DFT results

With r2SCAN+rVV10, we obtain for a surface Mo atom (bonded to 10 Mo, and to C of the adsorbate; level with the adsorbate-free surface's top heavy atom) beside intact adsorbed Pt(MeCp)Me3 on clean Mo(110) (coverage 0.89 per nm²) (remark: partly dissociated, with a bond stretched by over 18%) a lower end of the Mo–Mo bond-length range of 2.64 angstrom, a longest Mo-Mo bond distance of 3.16 angstrom and a substrate–adsorbate bond distance d(Mo–C) of 2.41 angstrom.